Simulation summary

1. polar orthorhombic HfO2 doped with 50% Zr (cation-site basis), dopant-ordered by filling adjacent cation planes perpendicular to the Pca2_1 c axis in turn, stress-free, Hf16Zr16O64 cell, lowest unconstrained path found for polarization reversal in 32 formula units: DFT (PBEsol) (remark: not checked against measurements) energy barrier to polarisation reversal, ΔEb 56.4 meV per formula unit
2. amorphous Al2O3 with 7.2 OH/nm², reaction [C4H4N]* + MoCl5 → Cl* + [C4H4N]MoCl4 at a full inhibitor layer of pyrrole (bound by pyrrole + OH* → C4H4N* + H2O; 2.7 per nm²), less one molecule per cell,, 1.11 nm² cell, gas at 10 Pa: transition-state theory on r2SCAN+rVV10 (remark: not checked against measurements; from a constrained structure, not a true saddle; in the adsorbed product the ligand only bridges to the surface; one patch of a glass that a learned potential made; the slab has a lower form; with estimated vibrations) decadic logarithm of the reverse reaction rate constant, k in s⁻¹, at 400 °C 11.3
3. GaAl7N8 (space group Cm), Sb on Ga's site, an ordered alloy, with the pure elements as reservoirs: r2SCAN with HSE06 band edges (remark: an unsure finite-size correction; not checked against measurements) formation energy (EF = Eg/2) 4.33 eV, favored charge state for the Fermi level at the gap center 2 e
4. amorphous SiO2 with 4.1 OH/nm², reaction O-[C3H9Si]* + ZnEt2 → O-ZnEt* + [C3H9Si]Et (ZnEt2 = diethylzinc) at a full inhibitor layer of (dimethylamino)trimethylsilane (bound by SiMe3(NMe2) + H* → SiC3H9* + C2H7N; 2.8 per nm²), 1.45 nm² cell, gas at 10 Pa: transition-state theory on rev-vdW-DF2//r2SCAN+rVV10 (remark: not checked against measurements; one patch of a glass that a learned potential made; the slab has a lower form; with estimated vibrations) log10 of net reaction events per site per second at 150 °C, disregarding competing reactions -22.1, log10 of net reaction events per site per second at 250 °C, disregarding competing reactions -18.2, log10 of net reaction events per site per second at 350 °C, disregarding competing reactions -15.5